Computed values

bare Mo(110), reaction MoCl5 → MoCl4* + Cl* at a full inhibitor layer of hexafluoroacetylacetone (enol) (bound by Hhfac → C5HO2F6* + ½ H2; 2.6 per nm²), less one molecule per cell,, 1.54 nm² cell, gas at 10 Pa
functional: transition-state theory on optB88-vdW//r2SCAN+rVV10
remark: not checked against measurements; an upper limit; with estimated vibrations
log10 of the reaction probability per collision (400 °C): 0.0

bare TiN(100), reaction [C4H9S]* + MoCl5 → Cl* + [C4H9S]MoCl4 at a full inhibitor layer of butanethiol (bound by BuSH → C4H9S* + ½ H2; 5.6 per nm²), less one molecule per cell,, 1.78 nm² cell, gas at 10 Pa
functional: transition-state theory on r2SCAN+rVV10
remark: not checked against measurements; from a constrained structure, not a true saddle; the reference layer relaxed to a lower form; the top may be a constrained point on the way into the layer; with estimated vibrations
log10 of the reaction probability per collision (400 °C): -1.7

model native oxide of Cu: Cu2O(100), bridging OH coverage 5.6 per nm², reaction O-H* + MoCl5 → O-MoCl4* + HCl at a full inhibitor layer of (dimethylamino)trimethylsilane (bound by SiMe3(NMe2) + H* → SiC3H9* + C2H7N; 2.8 per nm²), 1.43 nm² cell, gas at 10 Pa
functional: transition-state theory on optB88-vdW//r2SCAN+rVV10
remark: not checked against measurements; an unconfirmed saddle; with estimated vibrations
log10 of the reaction probability per collision (400 °C): -14.5

a-SiO2 (4.1 OH/nm²), reaction O-H* + Ru(EtCp)(NC4H4) → O-Ru(EtCp)* + pyrrole (Ru(EtCp)(NC4H4) = (ethylcyclopentadienyl)(pyrrolyl)ruthenium) at a full inhibitor layer of bis(dimethylamino)dimethylsilane (bound by SiMe2(NMe2)2 + H* → SiC4H12N* + C2H7N; 2.1 per nm²), 1.45 nm² cell, gas at 10 Pa
functional: transition-state theory on optB88-vdW//r2SCAN+rVV10
remark: not checked against measurements; no saddle was found; one patch of a glass that a learned potential made; the products lie above the transition state; the slab has a lower form; with estimated vibrations
log10 of the reaction probability per collision (250 °C): -10.0